First-principles data

| Crystal | Symmetry | Case | Functional | Remark | Result |
|---|---|---|---|---|---|
| delafossite CuAlO2 | R-3m | -2% biaxial strain in the (11-20) plane | DFT (PBEsol) | - | total energy per atom referenced to zero strain 13.05 meV atom⁻¹; average in-plane stress (tensile positive) -10.52 GPa |
| 2H-SiC | - | under biaxial strain of +2.4% in the (112̄0) plane, other dimensions fixed | WC | - | total energy per atom referenced to zero strain 20.57 meV atom⁻¹; average in-plane stress (tensile positive) 12.40 GPa |
| V₂MoO₈ | Cmm2 | +1% [001] uniaxial strain | r2SCAN meta-GGA | - | total energy per atom referenced to zero strain 0.140 meV atom⁻¹; σ (uniaxial, tension positive) 0.332 GPa |
| rock-salt YN | - | sheared by +1.2% between the [001] and [110] axes | rVV10 | - | total energy per atom referenced to zero strain 0.822 meV atom⁻¹; stress in shear 1.471 GPa |
| NiAl₃ | C2/m | -1% [100] uniaxial strain | MEAM (force field) | doubtful: it relaxed to a cell whose proportions differ from the given one's by over 8% | total energy per atom referenced to zero strain 0.469 meV atom⁻¹; σ (uniaxial, tension positive) 1.060 GPa |
| YAlO₃ | R3̄c | under biaxial strain of +2.4% in the (0001) plane, other dimensions fixed | r2SCAN meta-GGA | - | total energy per atom referenced to zero strain 18.94 meV atom⁻¹; average in-plane stress (tensile positive) 12.36 GPa |
| corundum V₂O₃ | R3̄c | -3% biaxial strain parallel to (101̄0) | r2SCAN meta-GGA | doubtful | total energy per atom referenced to zero strain 10.11 meV atom⁻¹; average in-plane stress (tensile positive) -7.588 GPa |
| InGaAl₄P₆ | P3m1 | -3% biaxial strain parallel to (0001) | r2SCAN meta-GGA | - | total energy per atom referenced to zero strain 23.95 meV atom⁻¹; average in-plane stress (tensile positive) -6.240 GPa |
| Al2PSb | P-4m2 | +2% biaxial strain in the (110) plane | MACE-MPA-0 (machine-learned potential) | - | total energy per atom referenced to zero strain 5.871 meV atom⁻¹; average in-plane stress (tensile positive) 1.842 GPa |
| chalcopyrite CuInTe₂ | - | -1% [100] uniaxial strain | r2SCAN meta-GGA | - | total energy per atom referenced to zero strain 0.349 meV atom⁻¹; σ (uniaxial, tension positive) -0.366 GPa |
| In5GaAl2O12 | P1 | +3% biaxial strain in the (100) plane | DFT (PBEsol) | - | total energy per atom referenced to zero strain 14.54 meV atom⁻¹; average in-plane stress (tensile positive) 6.424 GPa |
| RhCuTe4 | P2/m | -0.8% uniaxial strain along [100] | SevenNet-l3i5 (machine-learned potential) | - | total energy per atom referenced to zero strain 0.205 meV atom⁻¹; σ (uniaxial, tension positive) -0.325 GPa |
| ordered Mg₀.₅Zn₀.₅O | P6̄m2 | +2% biaxial strain parallel to (101̄0) | r2SCAN meta-GGA | - | total energy per atom referenced to zero strain 4.448 meV atom⁻¹; average in-plane stress (tensile positive) 3.258 GPa |
| ordered Mg₀.₂₅Cd₀.₂₅Hg₀.₅Se | I4̄2m | +1.6% strain along [100], no Poisson relaxation | r2SCAN meta-GGA | - | total energy per atom referenced to zero strain 1.406 meV atom⁻¹; σ (uniaxial, tension positive) 0.976 GPa |
| rock-salt SrS | Fm-3m | -0.8% uniaxial strain along [111] | r2SCAN meta-GGA | - | total energy per atom referenced to zero strain 0.431 meV atom⁻¹; σ (uniaxial, tension positive) -0.556 GPa |
| Ca₃CoC₄ | C2/m | +1% biaxial strain parallel to (100) | PET-OMat-S (machine-learned potential) | doubtful: it relaxed to a cell whose proportions differ from the given one's by over 8% | total energy per atom referenced to zero strain 0.905 meV atom⁻¹; average in-plane stress (tensile positive) 0.876 GPa |
| wurtz-stannite Ag₂CdSiS₄ | - | -1.2% biaxial strain parallel to (010) | r2SCAN meta-GGA | - | total energy per atom referenced to zero strain 1.375 meV atom⁻¹; average in-plane stress (tensile positive) -0.812 GPa |
| Mo₃S₃Se₂Te | Cm | -1.5% biaxial strain parallel to (001) | rVV10 | - | total energy per atom referenced to zero strain 6.060 meV atom⁻¹; average in-plane stress (tensile positive) -3.171 GPa |
| SrThBr₆ | R3̄ | -1% biaxial strain parallel to (0001) | r2SCAN meta-GGA | - | total energy per atom referenced to zero strain 0.433 meV atom⁻¹; average in-plane stress (tensile positive) -0.188 GPa |
| wurtzite AlN | - | sheared by +0.75% between the [0001] and [11̄00] axes | PET-OMat-S (machine-learned potential) | - | total energy per atom referenced to zero strain 0.206 meV atom⁻¹; stress in shear 0.832 GPa |
| ordered In₀.₂Al₀.₈P₀.₈Sb₀.₂ | R3m | +1.5% [112̄0] uniaxial strain | PET-OMat-S (machine-learned potential) | - | total energy per atom referenced to zero strain 1.448 meV atom⁻¹; σ (uniaxial, tension positive) 1.332 GPa |
| Ag5Al | P4/mmm | +1.5% uniaxial strain along [100], other dimensions held | PET-OMAD-S (machine-learned potential) | - | total energy per atom referenced to zero strain 1.653 meV atom⁻¹; σ (uniaxial, tension positive) 2.149 GPa |
| SnSiO4 | Cmmm | -4.5% biaxial strain in the (001) plane | DFT-LDA | - | total energy per atom referenced to zero strain 59.22 meV atom⁻¹; average in-plane stress (tensile positive) -22.62 GPa |
| Y₄Se₃SCl₄ | Fmm2 | sheared by +2.25% between the [100] and [001] axes | vdW-DF | - | total energy per atom referenced to zero strain 0.256 meV atom⁻¹; stress in shear 0.118 GPa |